First-principles data

We ran LAK ΔSCF on r2SCAN geometries on an In atom (neighbours O at 2.10, 2.11, 2.14 and 2.20 Å; H at 1.83 Å; nearest metal In at 3.18 Å; 1.83 Å from the defect) at an O vacancy holding one H (charge +1; as H on metal; the missing O was bonded to 3 In and 1 Zn; nearest metals In at 2.1 Å, In at 2.2 Å, Zn at 2.2 Å, In at 2.4 Å and Ga at 2.9 Å) in amorphous In-Ga-Zn oxide (In:Ga:Zn = 3:1:1) (remark: not checked against measurements; a learned potential made the glass; without the cell's charged background, about 0.2 eV higher per unit of positive charge) and found that its In 3d BE shift vs. mean In BE of the defect-free film is 0.12 eV.